Calculated properties

* Nb4TaVC2N4 [Cm, No. 8]: revTPSS (remark: doubtful: it includes the strain energy of another functional's geometry) energy of mixing ΔE_mix (reference states: Nb2VCN2 and Nb2TaCN2, both in space group Amm2) 1.669 meV/atom